Si substituting for Ge in Sc4Ge2O (space group I4/mmm) (1 in 10) was studied in r²SCAN+SOC, where its density of electronic states g(E) within roughly 0.4 eV on either side of the Fermi level equals 0.750 states/eV per atom. BiCu3S4 (space group I-42m) was studied in AM05, where its density of electronic states g(E) within roughly 0.4 eV on either side of the Fermi level equals 0.580 states/eV per atom. Within PBEsol, the (100) surface plane of BaIn3Zn (space group I4mm) (9.4 Å film) is found to have an electron work function of 3.64 eV. Within MACE-MPA-0 (machine-learned potential), the (100) surface plane of Au6ScZr2 (space group C2/m) (8.6 Å film) is found to have a surface energy γ of 1.57 J m⁻². The (0001) surface of ZrTi6Ge4 (space group R-3m) (21.1 Å film) was studied in r²SCAN+SOC, where its computed band gap Eg equals 0.00 eV. Within r2SCAN, As3PV12 (space group Fm-3) is found to have a ΔEf of -0.57 eV per atom. Hf2Zr2Ta3NbSn4 (space group C2) was studied in optPBE-vdW, where its ΔEf equals -0.27 eV per atom. Within HISS, the (110) surface of HgZnSSe (space group P2221) (4.1 Å film) is found to have a VBM depth below vacuum of 6.61 eV. In experiments on undoped O5Ta2 (phase not stated), the band gap is 4.0 eV. Al replacing Ta (Al_Ta) in O5Ta2 (space group Pmmn) (12.5% Al) was studied in HSEsol (remark: doubtful: the moment doesn't fit the electron count, so bands are partly filled on this k-mesh), where its computed width of the largest electronic gap close to EF equals 2.091 eV, its computed HOMO-LUMO gap equals 0.000 eV, its cell spin magnetic moment equals 1.5 μ_B and its maximum local spin moment equals 1.050 μ_B. Sn replacing Mg (Sn_Mg) (next to 2 Ga, 8 Mg and 2 Zn) in GaMg6Zn (space group Fmmm) (1 in 24) was studied in r2SCAN, where its cell parameter a equals 6.349 Å, its length of lattice vector b equals 8.333 Å, its lattice parameter c equals 12.32 Å, its average distance from the dopant site to its 12 nearest neighbors equals 3.097 Å and its relative change in volume per atom equals 0.750 %. Within WC, a neutral Pb-on-Te antisite (site 2 of 3) in Pb7SeTe6 (space group I4/mmm) (28-atom cell, from the pure elements) (remark: doubtful: it includes the strain energy of another functional's geometry) is found to have a formation enthalpy of 1.75 eV. The (001) surface plane of MgN2Zr (space group Pnma) (11.1 Å film) was studied in optB86b-vdW (remark: doubtful: it includes the strain energy of another functional's geometry), where its surface energy γ equals 1.66 J m⁻². The (001) surface plane of Br2GeI2Rb2 (space group I4/mmm) (9.1 Å film) was studied in HSE06, where its computed band gap Eg equals 1.75 eV. Within PET-OMAD-S (machine-learned potential), the (100) surface plane of Pb2S3Sn (space group Immm) (6.2 Å film) is found to have a surface energy γ of 0.62 J m⁻². Within HSE06, As4B4GaSb (space group I-4) is found to have a hole effective mass mh* harmonically averaged over directions of 0.260 m₀. The (100) surface of TaNbC2 (space group P4/nmm) (7.9 Å film) was studied in MACE-MPA-0 (machine-learned potential), where its surface energy γ equals 2.61 J m⁻². Within PET-OMAD-S (machine-learned potential), a neutral H interstitial (H_i) in AlZn7 (space group C2/m) (32-atom cell, Al-rich) is found to have a formation enthalpy of 0.81 eV. Within PBEsol, a (0001) film of Ti4Al3 (about 11 Å thick) is found to have an electron work function of 4.37 eV. Within PBEsol, a neutral potassium-on-rubidium antisite in H4 K1 Mg1 Rb1 (space group I4mm, No. 107) (supercell size: 63 atoms, reference: pure elements) is found to have a formation enthalpy of -0.06 eV. As measured, O2Si (amorphous) has an ionisation energy of 9.4 eV. Within PBEsol, the (101) surface plane of alpha-cristobalite O2Si (12.3 Å film) is found to have a VBM depth below vacuum of 8.31 eV. Co replacing In (Co_In) in In2O7Si2 (space group Fd-3m) (1 in 8) was studied in r2SCAN, where its energy of substitution equals 2.24 eV. Within PBEsol, the (100) surface plane of Au2Cu3Pt2 (space group P-1) (8.1 Å film) is found to have a surface energy γ of 1.75 J m⁻². Pt substituting for Ag in Y2RuAgC (space group P4/mmm) (1 in 6) was studied in r²SCAN+SOC, where its density of electronic states g(E) within roughly 0.4 eV on either side of the Fermi level equals 0.461 states/eV per atom. The (100) surface plane of B2Ba2CoO6 (space group C2/m) (4.2 Å film) was studied in r2SCAN (remark: not the ground state), where its VBM depth below vacuum equals 3.02 eV. Ag6CaLa2 (space group P6/mmm) was studied in HSE06, where its density of electronic states g(E) within roughly 0.2 eV on either side of the Fermi level equals 0.624 states/eV per atom. The (110) surface plane of LiRhSnZr (space group F-43m) (4.5 Å film) was studied in PBEsol, where its electron affinity χ equals 3.17 eV. The (10-10) surface plane of C2MoV (space group P-3m1) (9.9 Å film) was studied in r2SCAN, where its surface energy γ equals 2.10 J m⁻². Within HSE06+D3(BJ), an isolated sheet of Nb2PtS4Se2 (space group C2/m) (1 layer) is found to have an electron work function of 5.43 eV. Within HSE06, the (110) surface plane of GeSi2Sn (space group Fmm2) (13.0 Å film, hydrogen-capped) is found to have a VBM depth below vacuum of 4.77 eV. Sn replacing vanadium (Sn_V) in 1T-S2V (1 in 9) was studied in HSE06+D3(BJ) (remark: doubtful), where its cell spin magnetic moment equals 8 μ_B. S replacing O (S_O) (next to 1 P) in O8PVY2 (space group I-4m2) (1 in 24) was studied in PBEsol, where its computed width of the largest electronic gap close to EF equals 2.416 eV and its computed HOMO-LUMO gap equals 2.416 eV. The (100) surface of NdSF (space group P4/nmm) (3.9 Å film) was studied in PBEsol, where its net magnetization equals 1.00 μ_B/atom.